Simulation summary

Within HSE06 hybrid DFT, a two-dimensional structure of VMn3Te8 in No. 166 (1 layer) is found to have an electronic DOS in a window of about ±0.2 eV centered on the Fermi energy of 0.249 states/eV per atom, a spin polarisation in the vicinity of the Fermi level of 58.76 % and a largest atomic spin magnetic moment of 3.914 Bohr magnetons. Within TM, a neutral silicon vacancy (VSi) (site 2 of 3) in ordered Si0.5Ge0.5 in No. 186 (36-atom cell) (remark: doubtful) is found to have a total spin moment per cell of 0.227 Bohr magnetons and a largest atomic spin magnetic moment of 0.042 Bohr magnetons. La3YO6 in No. 187 was studied in DFT (PBEsol), where its theoretical largest energy gap near the Fermi level equals 1.429 eV and its theoretical energy of the lowest unoccupied state relative to the highest occupied state equals 1.429 eV. scheelite-type KReO4 was studied in LDA+SOC, where its theoretical largest energy gap near the Fermi level equals 4.076 eV and its theoretical energy of the lowest unoccupied state relative to the highest occupied state equals 4.076 eV. Within HSE06 hybrid DFT, a neutral lithium interstitial (Li_i) in Pb5CdS3Se3 in No. 25 (24-atom cell, from the pure elements) (remark: doubtful: it includes the strain energy of another functional's geometry) is found to have a defect formation energy of -0.1 eV. Within HSE06 hybrid DFT, Ca3SnPb2Hg3O6Cl6 in No. 8 is found to have an alloy formation enthalpy from the Cm parent compounds CaPbHgO2Cl2 and CaSnHgO2Cl2 of -4.153 meV/atom. Zinc replacing tantalum (ZnTa) (6-fold site) in TaN in No. 189 (1 in 18) was studied in r2SCAN+SOC, where its electronic DOS in a window of about ±0.4 eV centered on the Fermi energy equals 0.152 states/eV per atom. Ru2AgNi3 in Pm was studied in HSE06 hybrid DFT, where its theoretical band gap equals 0.0 eV. Zinc replacing palladium (ZnPd) (site 2 of 2) in Ca2Pd in No. 157 (1 in 9) was studied in DFT (PBEsol), where its substitution energy E_sub equals 1.1 eV. Within SCAN+rVV10, arsenic replacing silicon (AsSi) (next to 3 Ge, 2 Si and 5 W) in ordered WGe0.75Si1.25 in No. 38 (1 in 15) is found to have an electronic DOS in a window of about ±0.4 eV centered on the Fermi energy of 0.160 states/eV per atom. Within r2SCAN meta-GGA, NaCu4S4(11-20) in No. 164 (3.8 Å film) is found to have a nearest-neighbor distance averaged over all atoms of 2.194 Å, a slab thickness between the outermost nuclei of 4.098 Å and a shortest interatomic contact of 2.048 Å. S substituting for C in V2AlC MAX phase in P63/mmc (1 in 8) was studied in DFT (PBEsol), where its electronic DOS in a window of about ±0.4 eV centered on the Fermi energy equals 0.591 states/eV per atom.